Task: estimate the result of a mean-field microkinetic model on optB88-vdW//rev-vdW-DF2 (worse than guessing on published processes) for AB-type thermal ALD of Ru on Ru(10$\bar{1}$1) (A = Ru(Et)(Cp)(CO)2, B = O$_{3}$) (doses: 10 Pa for 2 s then 100 Pa for 10 s, with 5 s purges) (remark: this model missed its lab check; the model has no sink for the precursor's carbon, so any that stays limits growth; saturation is unsure, as dense layers rebuild the surface; no growth of Ru, with solid RuO2 favoured; that may be false, as this functional puts deposition too far uphill).
Answer: net growth per cycle (GPC) of Ru at 100 °C 0.0059 atoms/nm²

Task: estimate the result of a mean-field microkinetic model on RPBE//rev-vdW-DF2 (worse than guessing on published processes) for an AB-type thermal ALD cycle (A = RuCl4, B = SiH3N(CH3)2) for RuSi on the Ru/Si termination of CsCl-type RuSi(110) (doses: 10 Pa for 2 s then 100 Pa for 10 s, with 5 s purges) (remark: this model missed its lab check; growth from the precursor alone may be false; some by-products' volatility is assumed; saturation is unsure, as dense layers rebuild the surface; self-limited growth, off the film's composition, with solid C favoured; the amount may depend on the film's assumed reach).
Answer: net growth per cycle (GPC) of Ru at 400 °C 5.7 atoms/nm² and net growth per cycle (GPC) of Si at 400 °C 8.5 atoms/nm²